Computed values

Be5CN2 (space group I-4m2, no. 119) | HSE06 | theoretical Eg 2.97 eV
ordered Hg0.5Zn0.5Te (space group P-4m2, no. 115) | r2SCAN+rVV10 | cell volume per atom 31.2 A^3/atom
Sr16Bi7PdPtSc7O48 (space group P-1) | r2SCANh | net spin moment 0.00 μ_B/atom
Pb2AcIClF5(010) surface (space group C2, no. 5) | r2SCAN+rVV10 | E_surf 0.18 J/m²